Simulation summary

Ba4SeTe3 (Cmmm) | vdW-DF2 | theoretical max. energy gap near E_F 2.094 eV | theoretical energy separation between the highest filled and lowest empty states 2.094 eV